Simulation summary

With r2SCAN, we obtain for Sc2Cu2P3 [C2/m] a spin polarisation of the current, negative for the minority spin of 0.00 %, a lowest plasma frequency of any direction of 0.95 eV, a highest plasma frequency of any direction of 1.53 eV, a resistivity times mean free path of 120.3 10⁻¹⁶ Ω m², a resistivity times mean free path, along the best axis of 85.5 10⁻¹⁶ Ω m² and a resistivity times mean free path, along the worst axis of 186.3 10⁻¹⁶ Ω m².
Calculations on Li3Cu2Al4 intermetallic [No. 164] with r2SCAN yield a magnetic moment of 0.00 μB per atom.
With r²SCAN+U+rVV10, we obtain for VMoO5 (vanadium molybdenum oxide) [No. 85] (remark: without scattering by spins) a lattice thermal conductivity along a at 300 K by the Boltzmann equation in r2SCAN+U of 7.12 W/(m K), a lattice thermal conductivity along b at 300 K by the Boltzmann equation in r2SCAN+U of 7.12 W/(m K), a lattice thermal conductivity along c at 300 K by the Boltzmann equation in r2SCAN+U of 2.93 W/(m K), a mean lattice thermal conductivity with one isotope of each element at 300 K by the Boltzmann equation in r2SCAN+U of 5.78 W/(m K) and a lattice thermal conductivity in its best direction at 300 K by the Boltzmann equation in r2SCAN+U of 7.12 W/(m K).
With r²SCAN+D4, we obtain for Y2SCl2 [No. 166] a shear modulus of 13 GPa and a Young's modulus of 35 GPa.
Calculations on La2Pd15Au2 intermetallic [No. 166] with r2SCAN yield a density of 11.42 g/cm³, an energy above competing phases of 24 meV/atom, a cohesive energy of 4.39 eV/atom and a states at Fermi level of 1.04 per eV per atom.
With Boltzmann equation in r²SCAN, we obtain for Li2FeSiO4 [No. 31] a share of the lattice thermal conductivity that is tunnelling between modes at 300 K by the Boltzmann equation in r2SCAN of 3.38 % and a mean width of the phonons, as a share of their frequency, at 300 K by the Boltzmann equation in r2SCAN of 1.47 %.
Calculations on SrPd3O6 (strontium palladium oxide) [No. 65] with r2SCAN yield a formation energy of -1.09 eV per atom.
Calculations on Cu2HgSiS4 [No. 121] (temperature: 600, bands: hse06, carriers: holes, doping: 19) with AMSET without the carriers' screening of phonons (r²SCAN's bands fitted to HSE06's, with spin-orbit coupling) yield a Seebeck coefficient with 10¹⁹ holes per cm³ at 600 K by AMSET of 522 μV/K, a peak power factor with holes at 600 K by AMSET of 21.1 μW/(cm K²), a peak power factor with holes at 600 K by AMSET along the best axis of 23.9 μW/(cm K²), a ratio of the best axis's peak power factor with holes at 600 K by AMSET to the worst axis's at that doping of 1.5 and a peak figure of merit with holes at 600 K for an assumed lattice of 0.77.